Simulation summary

AuIr5Y6 (space group Immm); r2SCAN; free-carrier plasma energy without interband screening: 4.87 eV; lowest of the three principal unscreened plasma energies: 3.72 eV; energy of the lowest-lying plasmon: 11.25 eV; LSPR quality factor −ε′/ε″ (λ = 633 nm): 0.78; percentage of solar radiation absorbed by an opaque slab: 37 %; visible light transmittance of a 10 nm film: 46 %
WFe4Rh (space group F-43m); r2SCAN; real part of the dielectric function at 633 nm: -0.71; optical dielectric constant (imaginary part, 633 nm): 38
CoScTi (space group P-62m); r2SCAN (remark: metallic, and in good metals electrons carry most of the heat); bulk/shear modulus ratio: 4.16; longitudinal sound velocity vL: 5.50 km s⁻¹; transverse elastic wave velocity vt: 2.35 km s⁻¹; average sound speed v_avg: 2.65 km s⁻¹; Debye temp.: 311 K; minimum phonon thermal conductivity: 0.88 W/m-K
Bi2InNa3S6 (space group C2/m); r2SCAN; In–S nearest-neighbor distance: 2.66 Å; Bi–S nearest-neighbor distance: 2.82 Å; Na–S nearest-neighbor distance: 2.87 Å
C4H9NO4S (space group Pc); r2SCAN; non-SOC r2SCAN band gap: 4.39 eV
AgSe3ThTl (space group Cmcm); r2SCAN+rVV10; electron occupation of the 5f subshell per thorium atom: 0.6; mean energy of the filled thorium 5f states measured from the valence band edge: -1.18 eV; electron occupation of the 4p subshell per selenium atom: 4.5; mean energy of the filled selenium 4p states measured from the valence band edge: -2.03 eV
AlGa2Ti3 (space group C2/c); r2SCAN; electron occupation of the 3p subshell per aluminum atom: 2.3; mean energy of the filled aluminum 3p states measured from the Fermi level: -2.87 eV
CuK2N6O12Pb (space group Fmmm); r2SCAN+U; average Bader volume of K: 21.4 Å³; average Bader volume of Pb: 19.8 Å³; average Bader volume of Cu: 9.8 Å³; average Bader volume of N: 8.2 Å³; average Bader volume of O: 15.1 Å³
Rb2ZnI4 (space group P21/m); r2SCAN+rVV10; band gap pressure coefficient: -83.6 meV/GPa; calculated derivative of the band gap with respect to ln V: 0.96 eV; calculated hydrostatic deformation potential of the lowest direct gap (dE/d ln V): 0.96 eV; bulk modulus −V(∂P/∂V): 11.5 GPa
CrKSnTe3 (space group P2_1/m); r2SCAN+rVV10; atomic volume: 32 Å^3/atom
HgZnF6 (space group P-1); r2SCAN; volume-normalised absorption cross-section of a small spherical particle in water over 400–700 nm: 22 μm²/μm³; volume-normalised absorption cross-section of a small spherical particle in water over 700–1350 nm: 16 μm²/μm³
NaTl3Nb4O9(PO4)2 (space group Ama2); r2SCAN; P–O nearest-neighbor distance: 1.51 Å; Nb–O nearest-neighbor distance: 1.87 Å; Na–O nearest-neighbor distance: 2.42 Å; Tl–O nearest-neighbor distance: 2.67 Å